Simulation summary

compound; system; theory; remark; initial-state O 1s binding-energy shift (relative to its element's mean in the defect-free film) [eV]; initial-state O 1s binding-energy shift (relative to the same atom without the defect) [eV]
low-density amorphous structure of InGaZnO4 at 5.53 grams per cubic centimetre; "O atom (bonded to 3 In and 1 Zn; 3.19 Å from the defect) at interstitial H (charge -1; as a hydroxyl; nearest metals Zn at 2.4 Å, In at 2.5 Å, In at 2.5 Å, In at 2.6 Å and Ga at 2.9 Å)"; r²SCAN; "not checked against measurements; a learned potential made the glass; it may ionize in a larger cell; metals trap two of the electrons, and in HSE06 such forms are almost never as stable as charge +1; without the cell's charged background, about 0.2 eV higher per unit of positive charge; with the core hole its sign may differ"; 0.11; 0.02